According to r2SCAN, static, by perturbation theory, monoclinic SrCaLaBiO6 [Pc, no. 7] has a largest static nonlinear optical coefficient d for parallel polarisations of 2.57 pm/V and a powder-averaged static SHG coefficient of 1.73 pm/V. According to r2SCAN, static, by perturbation theory, rhombohedral ZnAlAsSe [R3m, no. 160] has a largest static nonlinear optical coefficient d for parallel polarisations of 30.61 pm/V and a powder-averaged static SHG coefficient of 22.12 pm/V.